Crystal & Symmetry & System & Method & Remark & Result \\
\hline
LiCuHfBr$_{6}$ & R3 & strained +1.5% in shear between [1$\bar{1}$00] and [0001] & optB88-vdW & - & computed band gap 1.93 eV \\
Sn$_{2}$Zn$_{3}$Te$_{5}$ & I$\bar{4}$m2 & - & DFT (PBEsol) & without LO-TO splitting & top optical phonon 179 cm-1 \\
MgCd$_{5}$Te$_{6}$ & P3m1 & - & DFT-LDA & - & computed band gap 0.61 eV \\
ThNBr & P4/nmm & biaxial ε$_{∥}$ = -1%, (001) plane & r²SCAN+D3(BJ) & - & energy relative to the unstrained cell 1.829 meV/atom; mean in-plane stress, positive in tension -1.355 GPa \\
TiMo2Pt & Ama2 & - & PET-MAD-S 1.6 (machine-learned potential) & - & bulk modulus 210 GPa \\
inverse spinel Zn$_{2}$SnO$_{4}$ & Imma & - & r2SCAN meta-GGA & - & volume 11.6 Å³/atom \\
ordered Si$_{3}$Mo$_{0.5}$W$_{0.5}$Co$_{2}$ & I4/mmm & - & revTPSS & doubtful: it includes the strain energy of another functional's geometry & energy of formation -0.37 eV/atom \\
BaHfV$_{2}$O$_{8}$ & P$\bar{3}$m1 & - & PET-MAD-S 1.6 (machine-learned potential) & - & elastic constant C44 28.41 GPa; Poisson's ratio (Hill average) 0.310; longitudinal speed of sound in a polycrystal 4.899 km/s; transverse speed of sound in a polycrystal 2.570 km/s; elastic Debye temperature 335.2 K \\
CaInAlCl$_{4}$F$_{2}$ & C2 & - & WC & - & energy of formation -2.20 eV/atom \\
AgCuGa$_{2}$O$_{4}$ & P$\bar{6}$m2 & biaxial ε$_{∥}$ = -3.6%, (0001) plane & HSE06 hybrid DFT & - & computed smallest direct gap 3.135 eV; energy relative to the unstrained cell 31.97 meV/atom; mean in-plane stress, positive in tension -13.25 GPa \\
TiGe$_{2}$ & I4/mmm & lattice parameters set to MoGe$_{2}$ values & HSE06 hybrid DFT & - & density of states within about 0.2 eV of the Fermi level 0.661 states/eV per atom; mean Fermi velocity 5.747 10⁵ m/s \\
Sr3P2 & P-3m1 & - & TASK & - & computed band gap 1.48 eV \\